the O-transfer step from adsorbed HCOO to the W(110) surface, HCOO* → HCO* + O* was studied in rev-vdW-DF2 (remark: this method missed its lab check; the saddle has no imaginary mode on a rigid slab; the saddle is mainly another motion than the bond's breaking), where its forward barrier Ea,fwd, referenced to the adsorbed reactant equals 0.19 eV. A substrate-free layer, 2.16 nm thick, parallel to the (0001) plane of tantalum nitride (P-6m2, no. 187) (15-atomic-layer slab with two Ta-terminated surfaces) was studied in PBEsol on rescaled r²SCAN geometries (remark: not checked against measurements), where its formation energy per atom relative to the bulk compound at 0 K (chemical potential of excess atoms taken from tantalum metal) equals 0.210 eV per atom and its excess energy per unit nominal surface area at 0 K with metallic tantalum as the reference for surplus atoms equals 3.41 J/m2. an isolated neutral K–La atom pair (collision treated classically, repulsive wall only, lowest state found, as a function of relative translational energy) was studied in scalar-relativistic MP2 (remark: not checked against measurements), where its σMT(E = 100 eV) equals 5.02 Å², its σMT(E = 300 eV) equals 2.94 Å² and its σMT(E = 1000 eV) equals 1.46 Å². Within r²SCAN+rVV10, a single Ru adatom on bare TiN(100) (unreacted with the surface) (remark: this method missed its lab check) is found to have an adatom binding energy Eb, free-atom reference (positive = bound) of 3.64 eV. Within HSE06 on r²SCAN geometries, a Ga atom (neighbours O at 1.84, 1.85 and 1.94 Å; H at 1.58 Å; nearest metal Ga at 3.02 Å; 1.58 Å from the defect) at an O vacancy holding one H (charge -1; as H on metal; the missing O was bonded to 2 Ga and 1 Zn; nearest metals Ga at 1.8 Å, Zn at 2.0 Å, Ga at 2.8 Å, Zn at 3.1 Å and Zn at 3.6 Å) in amorphous InGaZnO4 of low density (5.24 g/cm³) (remark: such values missed their lab check; a learned potential made the glass; it may ionize in a larger cell; metals trap two of the electrons, and in HSE06 such forms are almost never as stable as charge +1; the sign means little, as η is near 1) is found to have a quadrupole interaction constant C_Q of the ⁷¹Ga nucleus of 19.2 MHz and a quadrupolar asymmetry parameter ηQ of 0.97. Within r2SCAN, Ba-substituted polar orthorhombic ZrO2 with Ba on 6.25% of cation sites and 3.12% of the O sites vacant to compensate it (coherently strained (111) film, 0% biaxial, disorder represented by one Zr30Ba2O62 quasirandom cell, single ferroelectric domain, 1-axis long, 3-axis parallel to the fluorite-referenced polarization) (remark: not checked against measurements) is found to have a d33,f (clamped film, out-of-plane) of -6.15 pm/V. Sn on P's site in zinc-blende AlP (F-43m) (charge -1, no free-carrier scattering) was studied in PBEsol (partly with r²SCAN force constants) + T-matrix and Boltzmann transport (remark: the same calculation in r2SCAN missed its lab check on dopants that give free carriers; the defect's scattering is probably a little low), where its concentration of defects at which the phonon thermal conductivity at room temperature falls by 10% equals 2.1e+18 per cm³ and its concentration of defects at which the phonon thermal conductivity at room temperature falls by 50% equals 6.7e+19 per cm³. substitutional P at a lattice site 0.7 Å below the stepped Mo(321) surface was studied in rev-vdW-DF2, where its Δz of P from the topmost clean-surface atoms (positive outward) equals -0.77 angstrom, its displacement Δr of P from its nominal lattice site equals 0.15 angstrom, its P–Mo nearest-neighbour distance equals 2.55 angstrom, its Bader net atomic charge Q(P) equals -0.86 e and its greatest distance moved by a host atom equals 0.14 angstrom. Within rev-vdW-DF2, S-substitutional F in freestanding ML 1T-PtS2 (remark: such values missed their lab check) is found to have a transition level ε(+1/0) measured from the VBM of 0.73 eV, a transition level ε(+1/0) measured down from the CBM of 1.03 eV, a (+1/0) charge transition level relative to the vacuum level of -5.83 eV, a transition level ε(0/−1) measured from the VBM of 1.74 eV, a transition level ε(0/−1) measured down from the CBM of 0.02 eV and a (0/-1) charge transition level relative to the vacuum level of -4.82 eV. the gas-phase reaction SeHI⁻ → SeI + H⁻ was studied in ωB97M-V//ωB97X-D3(BJ) (remark: not checked against measurements), where its 0 K dissociation energy equals 4.09 eV. H2O on the bare platinum (111) surface (undissociated, 0.94 molecules/nm²) was studied in rev-vdW-DF2 (remark: the same calculation in r2SCAN+rVV10 missed its lab check), where its Ead (negative values indicate attraction to the surface) equals -0.39 eV. Within r2SCAN, an In atom (neighbours O at 2.10, 2.12, 2.13, 2.15, 2.33 and 2.51 Å; nearest metal Ga at 3.09 Å; 3.2 Å from the defect) at interstitial H (charge +1; as a hydroxyl; nearest metals Ga at 2.4 Å, In at 2.6 Å, In at 2.6 Å, In at 2.9 Å and Ga at 3.2 Å) in amorphous oxide with a metal composition of In:Ga:Zn = 4:1:1 (remark: not checked against measurements; a learned potential made the glass; without the cell's charged background, about 0.2 eV higher per unit of positive charge; with the core hole its sign may differ) is found to have an In 1s XPS binding energy shift (initial-state approximation) referenced to the mean of all In sites in the defect-free film of 0.21 eV and a ΔEB(In 1s, initial state) with respect to the same site in the defect-free cell of 0.32 eV. Within HSE06, a vacancy complexed with a vacancy in diamond-cubic germanium (at the measured lattice, charge -1, spin 1/2, about Cs symmetry, nucleus: Ge with 4 Ge at 2.45 to 2.50 Å, 2.5 Å from the atom with the most spin, mean of 2 alike, the higher in isotropic coupling's size of 2 such) (remark: this charge is never the stable one; may be spin-contaminated) is found to have a spin-up minus spin-down electron count in the atom's Voronoi cell of 0.058 electrons, a net s-electron spin within the atom's projector augmented-wave sphere of 0.005 electrons, a local p-channel spin population (PAW-sphere projection) of 0.025 electrons and a d-projected spin magnetization within the atom's PAW sphere of 0.001 electrons. Within transition-state theory on r²SCAN+rVV10, the reaction SiH3Cl(g) → SiH2Cl* + H* (dissociative adsorption) at the two atoms of one dimer (bare Si and bare Si) on Si(001) 2x1 (rest of the surface covered with Cl) (2.36 nm² supercell) (remark: this method missed its lab check on barriers) is found to have a log10 of the pseudo-first-order rate constant (s⁻¹) for reaction of a free site with the gas at 1 Torr and 600 °C of 4.5, a log10 of the pseudo-first-order rate constant (s⁻¹) for reaction of a free site with the gas at 1 Torr and 800 °C of 4.1, a log10 of the pseudo-first-order rate constant (s⁻¹) for reaction of a free site with the gas at 1 Torr and 1000 °C of 3.8, a log10 of the rate constant (s⁻¹) for reaction from the adsorbed state at 400 °C of 11.7, a log10 of the rate constant (s⁻¹) for reaction from the adsorbed state at 600 °C of 11.9 and a log10 of the rate constant (s⁻¹) for reaction from the adsorbed state at 800 °C of 12.0. CaPdPb (P-62m) (r2SCAN structure) was studied in PBEsol + Boltzmann transport with a constant relaxation time (remark: the same calculation in r2SCAN missed its lab check on Hall coefficients for a constant mean free path), where its ordinary low-field Hall coefficient RH for B ∥ a at 295 K (negative for electrons) equals 3.98 ×10⁻¹⁰ m³/C, its low-field ordinary Hall coeff. (295 K, B ∥ c, n-type negative) equals 9.40 ×10⁻¹⁰ m³/C and its direction-averaged ordinary low-field Hall coefficient RH at 295 K (negative for electrons) equals 5.79 ×10⁻¹⁰ m³/C. Within HSE06, C incorporated on the N sublattice complexed with Al incorporated on the Si sublattice in β-silicon nitride (charge +1, spin 1/2, on the N site with 3 Si at a mean 1.73 Å, about C1 symmetry, nucleus: Al with 3 N at 1.78 to 1.79 Å and 1 C at 2.26 Å, part of the defect, 2.26 Å from the atom with the most spin) (remark: the isotropic part lacks core polarization) is found to have a smallest-magnitude principal component of A(²⁷Al) of -0.78 MHz, an intermediate-magnitude principal value of the ²⁷Al hyperfine tensor of -1.58 MHz and a largest-magnitude principal component of A(²⁷Al) of 28.7 MHz. Within HSE06 on r²SCAN+rVV10 geometries, polar orthorhombic (Pca21) HfO2 with Y on 6.25% of the cation sites and Ta on 6.25% of the cation sites ((001) film at -2% biaxial strain, one quasi-random Hf28Y2Ta2O64 cell) (remark: not checked against measurements) is found to have a calculated energy gap (counting any defect levels) of 5.39 eV. Within HSE06 (partly with r²SCAN force constants) + T-matrix and Boltzmann transport, O incorporated on the N sublattice in boron nitride (F-43m, no. 216) (defect charge +1, concentration 1e20 cm⁻³, carrier-phonon scattering not included) (remark: the same calculation in r2SCAN missed its lab check on dopants that give free carriers; the defect's scattering is probably a little low) is found to have a ⟨τph-def⁻¹⟩ at 3 THz of 0.014 ns⁻¹, a ⟨τph-def⁻¹⟩ at 4 THz of 0.047 ns⁻¹, a ⟨τph-def⁻¹⟩ at 6 THz of 0.27 ns⁻¹, a ⟨τph-def⁻¹⟩ at 8 THz of 0.96 ns⁻¹, a ⟨τph-def⁻¹⟩ at 12 THz of 7.6 ns⁻¹ and a ⟨τph-def⁻¹⟩ at 16 THz of 49 ns⁻¹. the H-transfer step from adsorbed CH2OH to the Rh(111) surface, CH2OH* → CHOH* + H* was studied in r²SCAN+rVV10//rev-vdW-DF2 (remark: not checked against measurements; the slab's lower magnetic state isn't used), where its reaction energy with each species adsorbed separately equals -0.23 eV. Within optB88-vdW//rev-vdW-DF2, surface decomposition of SiClF3* to SiClF2* + F* on the Si termination of TiSi2(111) in the C54 phase (remark: not checked against measurements) is found to have a reaction energy with each species adsorbed separately of -0.17 eV. Within HSE06, near-interface H interstitial in SiO2/Si(110) (0.2 Å into the Si from interface 1, bonded to 1 Si at charge +1, bonded to 1 Si at charge -1) (remark: one site in one model) is found to have a net spin magnetic moment in charge state 0 of 1 μ_B, a shortest interatomic distance from the H atom to a bonded neighbour, Si, charge state 0 of 1.48 angstrom, an IAO charge of the H atom, charge state 0 of -0.15 e and a highest Hirshfeld atomic spin density, on Si, q = 0 of 0.40 μ_B. The etch step *Hf + *NH2 + HF(g) + H2O(g) → *Hf-F + H2O(g) + NH3(g) (HF turning NH2 into NH3, with H2O as the proton's relay) on aminated monoclinic HfO2(001) with 3.8 nm⁻² of bridging NH2 and 3.8 nm⁻² of bridging OH (1.06 nm² surface cell) was studied in RPBE//r²SCAN+rVV10 (remark: not checked against measurements; the surface is metastable, as it has a lower form), where its intrinsic barrier from the adsorbed state equals 0.06 eV, its transition-state energy relative to the separated reactants equals -0.16 eV and its backward barrier from the adsorbed product state equals 1.21 eV. Within RPBE//rev-vdW-DF2, the reaction Ti(N(CH3)2)2* → Ti(N(CH3)2)* + N(CH3)2* on Si/Ti-terminated Ti5Si3(0001) (remark: this method puts whole depositions too far uphill; its magnetic state may differ from rev-vdW-DF2's; the program warned about an electronic state) is found to have a reaction energy with each species adsorbed separately of 0.17 eV. the reaction Ti(CH3CH(CH2)CH3)F3* + H* → TiF3* + CH3CH(CH3)CH3* on Al-terminated Al3Ti(110) was studied in optB88-vdW//rev-vdW-DF2 (remark: the same calculation in rev-vdW-DF2 missed its lab check), where its ΔE‡ from the separately adsorbed reactants equals 0.76 eV.